compound	space group	system	experimental value	theory	result
monoclinic Cd<sub>5</sub>S<sub>2</sub>SeTe<sub>2</sub>	Cm	-	-	hybrid DFT (HSE06)	ΔH<sub>f</sub> -0.66 eV per atom
K2ZrTaC6	Fm-3m	on the lattice of K2ZrTaO6	-	DFT (r2SCAN)	mean distance to the closest neighbouring atom 2.183 Å; average distance from the C site to its 2 nearest neighbors 2.043 Å
monoclinic MoNb<sub>2</sub>Se<sub>8</sub>	C2/m	-	-	vdW-DF3-opt1	electronic density of states near the Fermi level (within about 0.4 eV) 0.575 states/eV per atom
orthorhombic W<sub>2</sub>Hf<sub>2</sub>N<sub>3</sub>	Imm2	(010) plane strained biaxially by -3%	-	DFT-PBEsol	electronic density of states near the Fermi level (within about 0.2 eV) 0.425 states/eV per atom; strain energy 54.13 meV per atom; average of the two in-plane principal stresses (tension taken as positive) -26.50 GPa
orthorhombic BiPrSe<sub>3</sub>	Cmcm	-	-	PET-OMat-S (machine-learned potential)	Hill shear modulus 22.29 GPa; Young's modulus (Voigt–Reuss–Hill average) 59.23 GPa; Hill-averaged Poisson ratio 0.328; longitudinal sound speed in the polycrystalline material 3.591 km s⁻¹; shear sound speed (polycrystalline) 1.815 km s⁻¹; Debye characteristic temperature from elastic data 197.6 K
trigonal Bi<sub>2</sub>Pb<sub>2</sub>Te<sub>5</sub>	P-3m1	-	-	r2SCAN+rVV10	mean atomic volume 34.0 Å³/atom
As2Te3	R-3c	on the lattice of Sb2Te3	unstrained As2Te3 (C2/m): band gap = 1.0 eV (298 K)	hybrid DFT (HSE06)	computed band gap 0.73 eV
trigonal SnPtHf<sub>6</sub>	P3	-	-	PET-MAD-S 1.6 (machine-learned potential)	bulk modulus B<sub>0</sub> 111 GPa